Computed values

* the reaction CH2C(CH)CH2* + O* → CH2C(C)CH2* + OH* on Ru(0001): rev-vdW-DF2 C-H distance in the transition state (breaking bond) 1.48 Å, H-O distance in the transition state (forming bond) 1.27 Å, magnitude of the transition state's imaginary frequency (rigid slab) 1624 cm-1, net Bader charge on the adsorbate in the transition state -1.32 e, zero-point correction to the forward barrier -0.13 eV